First-principles data

r2SCAN, of the electrons alone, at long wavelengths predicts that NaSbF$_{6}$ (R$\bar{3}$) has a refractive index (RI) of 1.364 and a birefringence Δn of 0.003.

r2SCAN, of the electrons alone predicts that LiZnI5 (P1) has a refractive index (RI) of 2.080.